Calculated properties

Task: estimate the GGA-PBEsol result for B4N3Sb (Amm2) (on the lattice of B4N3As).
Answer: average DOS within approximately ±0.2 eV of the Fermi level 0.088 states/eV per atom

Q: What does DFT-LDA give for Pt2 S1 Se5 Zr1 (#156) (remark: doubtful: the gap is so narrow that the bands may be crossed or inverted)?
A: The theoretical minimum direct band gap is 0.628 eV.